Calculated properties

Crystal & Case & Functional & Remark & Vertical position of the middle anion relative to the mean of the two metal heights (positive up) at s = 2.46 Å [Å] & Vertical position of the middle anion relative to the mean of the two metal heights (positive up) at s = 2.79 Å [Å] & Vertical position of the middle anion relative to the mean of the two metal heights (positive up) at s = 3.15 Å [Å] & Vertical position of the middle anion relative to the mean of the two metal heights (positive up) at s = 3.47 Å [Å] & Vertical position of the middle anion relative to the mean of the two metal heights (positive up) at s = 3.78 Å [Å] & Vertical position of the middle anion relative to the mean of the two metal heights (positive up) at s = 4.12 Å [Å] \\
\hline
α-In₂Se₃-type monolayer of AlGaSe₃ (Se-Al-Se-Ga-Se from the bottom) & the polar form is the one with its fourfold metal below, uniform polarization reversal at fixed lattice, starting with the fourfold metal below and sixfold above, s is the path length over all atoms & r²SCAN+rVV10 & not checked against measurements & -0.04 & -0.12 & -0.21 & -0.28 & -0.34 & -0.38 \\